Computed values

Calculations on the aqueous cleavage of the B-O bond of [B(OH)3-OSiH3]⁻ (a cluster model of borosilicate glass) by water (3 further explicit waters, in pure water, dissociative path) with ωB97M-V/SMD//B3LYP-D4 (remark: this method missed its lab check) yield a ΔE_elec of the reactant complex vs. separated reactants of -47.7 kJ/mol, an electronic energy of the first transition state relative to the separated reactants (B-O breaks) of -6.2 kJ/mol, an electronic energy of the intermediate relative to the separated reactants (with the bond broken and nothing in its place) of -37.0 kJ/mol, an electronic energy of transition state 2, where the boron–oxygen bond forms, relative to infinitely separated reactants of -5.5 kJ/mol and an electronic energy of the exit-channel complex relative to the separated-reactant asymptote of -30.1 kJ/mol.
Calculations on the aqueous oxidation of the Si-Si bond of SiH2-SiH2 in the ring SiH2(SiH2)5 (a cluster model of amorphous silicon) by HO2⁻ (3 extra explicit H2O, [etchant] = 1 M, multistep oxidation, not the lowest path found) with LC-ωPBE-D3(BJ)/SMD//B3LYP-D4 (remark: this method missed its lab check) yield a free energy of activation ΔG_act (25 °C, max. rise from reactants or any prior minimum) of 85.1 kJ/mol.
With RPBE-D3//r2SCAN+rVV10, we obtain for SiHMe3 adsorbed on amorphous Al2O3 with 7.2 OH per nm² (associative (non-dissociative) adsorption at 0.90 nm⁻²) (remark: not checked against measurements; one small patch, and a learned potential made the glass; the surface is metastable, as it has a lower form) an E_slab+ads − E_slab − E_ads,free of -0.57 eV.
Calculations on a surface O atom (bonded to Si, and to Hf of the adsorbate; 0.5 Å below the adsorbate-free surface's top heavy atom) beside reacted HfCl4 (split into Cl3Hf (on O) and Cl (on Si)) on amorphous SiO2 with 4.1 Si-CH3 per nm² (coverage 0.69 per nm²) with r2SCAN+rVV10 (remark: one small patch, and a learned potential made the glass; other products may be lower) yield an oxygen–silicon bond length of 1.64 angstrom and a length of the O-Hf bond to the adsorbed species of 1.89 angstrom.